Computed values

GGA-PBEsol gives a substitutional Au impurity at the Zr site (AuZr) in tetragonal ZrO₂ (1 in every 16 substituted) a total spin magnetic moment of the cell of 1 μB and a maximum site-projected spin moment of 0.329 μB.
GGA-PBEsol predicts that InScS₂ in R3̄m has a lowest zone-center optical phonon frequency (negative if imaginary) of 51.47 cm-1.
GGA-PBEsol predicts that AlNiCo₂ in R3m has a lattice constant a of 2.562 Å, a c lattice constant of 47.08 Å, a ρ of 7.575 g/cc, a mean NN distance of 2.447 Å and a closest atom–atom distance of 2.430 Å.
r²SCANh gives a substitutional Ba impurity at the Cs site (BaCs) in ZnCs₂Po₂ in C2/c (1 in every 12 substituted) a theoretical largest energy gap near the Fermi level of 1.701 eV and a theoretical gap between the highest occupied and lowest unoccupied levels of 0.000 eV.
r2SCAN meta-GGA gives La₅Ca in P4/mmm a lattice constant a of 3.746 Å and a c lattice constant of 16.30 Å.
r2SCAN meta-GGA predicts that AlV₄C₂P in P6̄m2 has a volume per atom of 11 Å³/atom.
GFN1-xTB (tight binding) gives Zr2WMoS8 in Pmm2 (remark: doubtful: it relaxed to a cell whose proportions differ from the given one's by over 8%) a density of states N(E) averaged over approximately EF ± 0.4 eV of 0.564 states/eV per atom.
AM05 gives Sr2Cu2SSeF2 in P4mm a directional harmonic mean hole mass ⟨1/mh*⟩⁻¹ of 0.775 m_0.
DFT-LDA predicts that ordered Cs₀.₅K₀.₅CN₅O₂ in P1 (remark: doubtful: it includes the strain energy of another functional's geometry) has a mixing energy relative to KCN₅O₂ and CsCN₅O₂ in the Cc structure of 4.726 meV per atom.
r2SCAN meta-GGA gives La3Co2Ge4 in C2/m a lattice constant a of 11.57 Å, a unit-cell edge length b of 4.197 Å and a c lattice constant of 8.266 Å.
GGA-PBEsol gives ZnSc₆Se₅ in C2/m a theoretical band gap Eg of 0.0 eV.
r²SCAN+SOC gives the neutral Ga vacancy (VGa) (site 2 of 4) in Ga₄N₃As in Pmn2₁ (simulation box of 32 atoms) a density of states N(E) averaged over approximately EF ± 0.4 eV of 0.233 states/eV per atom.